Simulation summary

Compound  Space group  System  Method  Remark  Result
Mn3Pd  P-6m2  -  DFT-r2SCAN  doubtful  near-Fermi-level density of states (DOS, window half-width ≈ 0.2 eV) 0.973 states/eV per atom; mean Fermi speed 3.069 10⁵ m/s; spin polarization near EF -39.96 %; maximum site-projected spin moment 3.019 Bohr magnetons
MnNi2O3  P-3m1  -  DFT-PBE  -  near-Fermi-level density of states (DOS, window half-width ≈ 0.2 eV) 0.810 states/eV per atom; spin polarization near EF -2.73 %; maximum site-projected spin moment 4.099 Bohr magnetons
epsilon-FeSi-type NiSi  -  -1.5% [110] uniaxial strain  AM05  -  near-Fermi-level density of states (DOS, window half-width ≈ 0.2 eV) 0.321 states/eV per atom; strain energy per atom 1.413 meV/atom; uniaxial stress (tension positive) -2.562 GPa
BiTaC2  P3m1  with the lattice vectors of BiVC2  PBE+D3(BJ)  -  near-Fermi-level density of states (DOS, window half-width ≈ 0.2 eV) 0.359 states/eV per atom
IrCoNiSi6  P3m1  -  DFT-PBE  -  near-Fermi-level density of states (DOS, window half-width ≈ 0.2 eV) 0.239 states/eV per atom
Ti3VSi4  Pmmm  -  DFT-PBE  -  near-Fermi-level density of states (DOS, window half-width ≈ 0.2 eV) 0.643 states/eV per atom
In4NAs3  Cmmm  -  DFT (LDA)  -  near-Fermi-level density of states (DOS, window half-width ≈ 0.2 eV) 0.424 states/eV per atom
Sr2TiNbO6  P4/mmm  -  r2SCAN+rVV10  -  near-Fermi-level density of states (DOS, window half-width ≈ 0.2 eV) 0.202 states/eV per atom
CoNiCuAl3  P3m1  -  DFT-PBE  -  near-Fermi-level density of states (DOS, window half-width ≈ 0.2 eV) 0.407 states/eV per atom
hcp Re  P63/mmc  +1.6% uniaxial strain along [1-100], other dimensions held  DFT-PBE  -  near-Fermi-level density of states (DOS, window half-width ≈ 0.2 eV) 0.852 states/eV per atom; strain energy per atom 6.393 meV/atom; uniaxial stress (tension positive) 9.140 GPa
ordered W0.5Mo0.5  P21/m  -  AM05  -  near-Fermi-level density of states (DOS, window half-width ≈ 0.2 eV) 0.535 states/eV per atom; mean Fermi speed 7.139 10⁵ m/s
CdCrS2  R3m  on the lattice of CdCrSe2  DFT-r2SCAN  -  near-Fermi-level density of states (DOS, window half-width ≈ 0.2 eV) 0.588 states/eV per atom; mean Fermi speed 2.497 10⁵ m/s; spin polarization near EF 100 %; maximum site-projected spin moment 3.760 Bohr magnetons
hexagonal close-packed Pt  -  -  DFT-PBEsol  doubtful  near-Fermi-level density of states (DOS, window half-width ≈ 0.2 eV) 1.940 states/eV per atom
BiTaSe4  P-6m2  -  WC  -  near-Fermi-level density of states (DOS, window half-width ≈ 0.2 eV) 0.750 states/eV per atom
ordered Zr0.5Hf0.5MoSi2  Pmm2  at 4 GPa  WC  -  near-Fermi-level density of states (DOS, window half-width ≈ 0.2 eV) 0.398 states/eV per atom
CdI2-type PtSe2  -  -2% equibiaxial strain in (0001)  rev-vdW-DF2  -  near-Fermi-level density of states (DOS, window half-width ≈ 0.2 eV) 0.189 states/eV per atom; mean Fermi speed 3.698 10⁵ m/s; strain energy per atom 9.004 meV/atom; mean in-plane stress σ∥ (positive = tensile) -3.328 GPa
Hf2ZrMoN4  P3m1  -  DFT-PBEsol  -  near-Fermi-level density of states (DOS, window half-width ≈ 0.2 eV) 0.404 states/eV per atom
ordered Hf0.5Ti0.5C  P4/mmm  -  DFT (LDA)  -  near-Fermi-level density of states (DOS, window half-width ≈ 0.2 eV) 0.146 states/eV per atom; GH 195.3 GPa; Young's modulus E in the Hill approximation 471.6 GPa; elastic modulus C11 520.2 GPa; elastic modulus C12 170.2 GPa; elastic modulus C13 112.9 GPa
FeGa2Te4  P-42m  +1% equibiaxial strain in (001)  DFT-PBEsol  not the ground state  near-Fermi-level density of states (DOS, window half-width ≈ 0.2 eV) 0.469 states/eV per atom; spin polarization near EF -62.08 %; maximum site-projected spin moment 3.026 Bohr magnetons; strain energy per atom 0.877 meV/atom; mean in-plane stress σ∥ (positive = tensile) 0.518 GPa
VNbO4  P-4m2  at 4 GPa  DFT-PBE  -  near-Fermi-level density of states (DOS, window half-width ≈ 0.2 eV) 0.285 states/eV per atom; spin polarization near EF 82.71 %; maximum site-projected spin moment 1.726 Bohr magnetons
NaPd3  I4/mmm  -  DFT-PBEsol  -  near-Fermi-level density of states (DOS, window half-width ≈ 0.2 eV) 1.151 states/eV per atom; mean Fermi speed 2.150 10⁵ m/s
Ni3Au3Sn2  R-3m  +2% biaxial strain in the (10-10) plane  DFT-PBEsol  -  near-Fermi-level density of states (DOS, window half-width ≈ 0.2 eV) 0.453 states/eV per atom; strain energy per atom 1.511 meV/atom; mean in-plane stress σ∥ (positive = tensile) 1.162 GPa
MgHfInC  P-6m2  -  DFT-r2SCAN  -  near-Fermi-level density of states (DOS, window half-width ≈ 0.2 eV) 0.267 states/eV per atom
RhCuAl  P3m1  -  DFT-PBE  -  near-Fermi-level density of states (DOS, window half-width ≈ 0.2 eV) 0.460 states/eV per atom; mean Fermi speed 5.515 10⁵ m/s
bcc Sb  -  -  DFT (LDA)  -  near-Fermi-level density of states (DOS, window half-width ≈ 0.2 eV) 0.606 states/eV per atom; mean Fermi speed 14.50 10⁵ m/s
ZrNbN2  P-6m2  -  DFT-PBEsol  -  near-Fermi-level density of states (DOS, window half-width ≈ 0.2 eV) 0.385 states/eV per atom; mean Fermi speed 4.243 10⁵ m/s
ordered InP0.5Sb0.5  P3m1  with the lattice vectors of In2AsSb  DFT-PBE  doubtful  near-Fermi-level density of states (DOS, window half-width ≈ 0.2 eV) 0.079 states/eV per atom
TaS2  -  two-dimensional crystal  DFT-PBE  -  near-Fermi-level density of states (DOS, window half-width ≈ 0.2 eV) 0.488 states/eV per atom
Pb2HfNbO6  P4/mmm  +1.5% biaxial strain in the (001) plane  r2SCAN+rVV10  -  near-Fermi-level density of states (DOS, window half-width ≈ 0.2 eV) 0.373 states/eV per atom
YAu2Cd  Fm-3m  with the lattice vectors of YAu2In  DFT-r2SCAN  -  near-Fermi-level density of states (DOS, window half-width ≈ 0.2 eV) 0.504 states/eV per atom; mean Fermi speed 7.725 10⁵ m/s
Ni3Cu3Ge2  R3m  at 3 GPa  r2SCAN+rVV10  -  near-Fermi-level density of states (DOS, window half-width ≈ 0.2 eV) 0.443 states/eV per atom
PbGe2C  P3m1  -3% biaxial strain in the (0001) plane  optB88-vdW  -  near-Fermi-level density of states (DOS, window half-width ≈ 0.2 eV) 0.427 states/eV per atom; mean Fermi speed 5.836 10⁵ m/s